DFT results

* trigonal BaSi2 in P-3m1, Ca substituting for Ba, 16.7% Ca: optB88-vdW density of states within about 0.4 eV of the Fermi level 0.199 states/eV per atom
* Pd$_4$PtSe$_8$ in R-3m, Mo substitutional on Pd (site 1 of 2), 25% Mo: r2SCAN meta-GGA density of states within about 0.4 eV of the Fermi level 0.518 states/eV per atom
* In$_4$AuNi in P4/mmm, neutral H interstitial, 24-atom cell: r2SCAN meta-GGA density of states within about 0.4 eV of the Fermi level 0.346 states/eV per atom
* Hf3Co2Cu in P4/mmm, Pd substituting for Cu, 1 in 4: r2SCAN meta-GGA density of states within about 0.4 eV of the Fermi level 0.610 states/eV per atom, spin polarisation near the Fermi level 26.16 %, net spin moment of the cell 7.093 μB, largest spin moment on one atom 1.504 μB
* CuAu$_3$ in Pm-3m, Be substitutional on Au, 1 in 24: HSE06 hybrid DFT density of states within about 0.4 eV of the Fermi level 0.253 states/eV per atom
* paramontroseite VO2 in Pnma: TM density of states within about 0.4 eV of the Fermi level 0.452 states/eV per atom, spin polarisation near the Fermi level 98.22 %, largest spin moment on one atom 1.043 μB
* MoTiC in R3m: r2SCAN meta-GGA density of states within about 0.4 eV of the Fermi level 0.690 states/eV per atom
* AlGaTi$_4$N$_2$ in P-6m2, neutral Ti vacancy defect (site 2 of 2), 32-atom cell: MS1 density of states within about 0.4 eV of the Fermi level 0.374 states/eV per atom
* Ta$_3$Zr$_2$Si$_4$ in P2$_1$/c: rMS-RPBEl density of states within about 0.4 eV of the Fermi level 0.344 states/eV per atom
* MgScCo4B4 in P4/mmm, neutral Co-on-B antisite (site 2 of 2), 40-atom cell: r2SCAN meta-GGA density of states within about 0.4 eV of the Fermi level 0.477 states/eV per atom
* Hf$_3$Ge$_2$ in P4/mbm, In substitutional on Hf (4-fold site), 1 in 18: r2SCAN meta-GGA density of states within about 0.4 eV of the Fermi level 0.477 states/eV per atom
* FeCoAs in P31m: EV93 density of states within about 0.4 eV of the Fermi level 0.868 states/eV per atom, spin polarisation near the Fermi level -50.35 %, largest spin moment on one atom 2.353 μB